Simulation summary

PBE predicts that SnSiGe2 [P-4m2] (-2% uniaxial strain along [100]) has a volume of 25.6 Å³ per atom.
PET-OMat-S (machine-learned potential) predicts that HfNbTi2O8 [Cmm2] (at 5 GPa) has a volume of 11.4 Å³ per atom.
PET-OMat-S (machine-learned potential) gives Rb2Ge2Br3I3 [Cm] (remark: without LO-TO splitting) a top optical phonon of 197 cm⁻¹.
PBEsol predicts that cubic Laves phase YPt2 has a density of states within about 0.2 eV of the Fermi level of 0.562 states/eV per atom, a shear modulus (Hill average) of 87.66 GPa, a Young's modulus (Hill average) of 227.1 GPa, an elastic constant C11 of 272.5 GPa, an elastic constant C12 of 141.1 GPa and an elastic constant C44 of 106.3 GPa.
PBEsol gives W2Rh2C [R-3m] (-2.25% biaxial strain in the (0001) plane, other dimensions held) a density of states within about 0.2 eV of the Fermi level of 0.696 states/eV per atom, an energy relative to the unstrained cell of 29.18 meV/atom and a mean in-plane stress, positive in tension of -17.20 GPa.
optB88-vdW predicts that NbWTe4 [P-6m2] has a density of states within about 0.2 eV of the Fermi level of 0.573 states/eV per atom.
LDA predicts that ZnBi [Pbca] (+1.6% biaxial strain in the (001) plane) has a density of states within about 0.4 eV of the Fermi level of 0.144 states/eV per atom.
PBEsol gives SnSi3O8 [C2/m] a computed smallest direct gap of 3.330 eV.
GFN1-xTB (tight binding) predicts that Ti3CN2 [Immm] (-0.8% biaxial strain in the (001) plane) has an energy relative to the unstrained cell of 1.541 meV/atom and a mean in-plane stress, positive in tension of -3.559 GPa.
r2SCAN predicts that antiperovskite Mn3PdN [Pm-3m] (spins ferromagnetic) has a net moment of 2.22 μB per atom.
rSCAN gives HfSi2C2Sn [P3m1] a computed band gap of 0.00 eV.
LDA predicts that GeHf2N4 [P2_1/m] (remark: doubtful) has a mean electron mass of 0.46 electron masses.
PBE predicts that SiC7 [P-43m] has a computed smallest direct gap of 2.896 eV.
PBEsol gives B2 RuAl (+2.4% uniaxial strain along [110]) (remark: without LO-TO splitting) a top optical phonon of 334 cm⁻¹.
Stillinger-Weber (force field) gives Zn5S2SeTe2 [R3m] a bulk modulus of 96 GPa.
WC predicts that NiSc [Pm-3m] (-1.5% biaxial strain in the (001) plane) (remark: doubtful: the k-mesh, or the interpolation on it, may be too coarse) has a density of states within about 0.2 eV of the Fermi level of 0.652 states/eV per atom.